According to N12, C-site B (B_C) in MnHgC4N4Se4 (I-4) (1 in 8) has a net spin magnetic moment per cell of 9 μB and a maximum local spin moment of 4.157 μB.
According to AM05, In-site Al (Al_In) (next to 2 S and 2 Se) in AgIn5S4Se4 (P-42m) (1 in 10) (remark: doubtful: it includes the strain energy of another functional's geometry) has a substitutional energy of -0.79 eV.
According to rev-vdW-DF2, W3S2 (I4/mmm) has a density of states N(E) averaged over approximately E_F ± 0.4 eV of 0.738 states/eV per atom.
According to r²SCAN+rVV10, the (100) surface of Co3Ga (I4/mmm) (3.6 Å film) has a WF of 4.45 eV.
At the HISS level, the (100) surface of Ca2Pd2Cu (Immm) (8.5 Å film) shows a calculated energy gap of 0.00 eV.
According to WC, CsIBr2 (R-3m) has an electron effective mass m* of 0.80 m₀.
According to r²SCAN+D3(BJ), a sheet of Mo2VS3Se3 (Cm) (2 layers) has an average distance from each atom to its closest neighbor of 2.414 Å, a thickness d from the bottommost to the topmost atom of 9.596 Å and a mean interlayer distance of 6.232 Å.
According to BEEF-vdW, Li-site K (K_Li) in Rb2LiCdF6 (Fm-3m) (1 in 4) has a density of states N(E) averaged over approximately E_F ± 0.4 eV of 0.693 states/eV per atom.